DFT results

HSE06 run on Ba2SiP2 (P2_1/c, #14), (010) slab, outermost layer Ba, subsurface Ba and 2 P, from the bulk band edges finished: ionization energy = 2.34 eV
r²SCAN run on AgTiO(AsO4) (C2/c, #15), (100) slab, outermost layer O, subsurface O and AgTiOAs, from the bulk band edges finished: ionization energy = 6.53 eV
r2SCAN+U run on La3WO7 (P2_1/m, #11), (010) slab, outermost layer 2 O, subsurface LaW, from the bulk band edges finished: ionization energy = 4.07 eV
r²SCAN run on monoclinic LaTaO4, (001) slab, outermost layer O, subsurface La, from the bulk band edges finished: ionization energy = 5.80 eV
r²SCAN run on Ti2Pt2GaSb (I-42d, #122), (112) slab, outermost layer GaSb, subsurface 2 Pt, from the bulk band edges finished: ionization energy = 5.10 eV
r²SCAN run on ordered Mg0.25Cd0.25Zn0.5S (I-42m, #121), (110) slab, outermost layer MgCdS2, subsurface Zn2S2, from the bulk band edges finished: ionization energy = 6.20 eV
HSE06 run on Cu2CdSnSeS3 (Cm), (010) surface, ending in CuS over CdSnSeS, from the bulk band edges finished: ionization energy = 6.17 eV
r2SCAN+U run on 2H-BaMnO3 (P6_3/mmc, #194), (10-10) slab, outermost layer Ba, subsurface O, from the bulk band edges finished: ionization energy = 4.47 eV
r²SCAN run on BaVO2(SeO3)F (Pbca), (100) surface, ending in O over V, from the bulk band edges finished: ionization energy = 7.23 eV
HSE06 run on ZrF4 (P2_1/c, #14), (110) slab, outermost layer half a layer of F, subsurface F, half a layer of F and F, from the bulk band edges finished: ionization energy = 12.44 eV
HSE06 run on Ag2ZnAlF7 (Imma, #74), (011) slab, outermost layer F, subsurface F and 2 F, from the bulk band edges finished: ionization energy = 8.94 eV
HSE06 run on CaS3O10 (P2_1/c, #14), (10-1) slab, outermost layer half a layer of O, subsurface half a layer of O, O, S3O2, CaO4, 2 O, CaO4, S3O2, O and 2 O, from the bulk band edges finished: ionization energy = 9.62 eV